crystal	case	functional	remark	result
surface-hydroxylated anatase TiO₂(001) (4.7 OH_t/nm²)	N atom (in C4H12NSi; bonded to 2 C and Si) of the adsorbed product of the step O-H* + SiH2(NEt2)2 → O-SiH2(NEt2)* + HNEt2, at a coverage of 0.78/nm²	PBEsol ΔSCF on r²SCAN+rVV10 geometries	not checked against measurements; the real surface's full reconstruction is left out; the product may have lower forms	N 1s core-level shift (CLS) vs. N bonded to 2 C and Si in gas-phase BDEAS -0.22 eV
bare β-Si3N4(0001)	reaction ZrCl4 → ZrCl3* + Cl* (dissociative adsorption), computational cell spanning 1.50 nm^2	RPBE//r²SCAN+rVV10	not checked against measurements; other bonds change too	energy of reaction from isolated reactants to product -3.58 eV